Calculated properties

an intermediate species in the vapor-phase ligand exchange of NiCl$_{2}$ with Ga(CH$_{3}$)$_{3}$ producing Ni(CH$_{3}$)Cl and Ga(CH$_{3}$)$_{2}$Cl (triplet spin state, new bonds formed and old bonds not yet broken) was studied in ωB97X-D3(BJ), where its Ga–Cl distance (bond formed in the reaction) equals 2.41 angstrom and its Mayer bond index of the Ga-Cl bond that the reaction creates equals 0.42.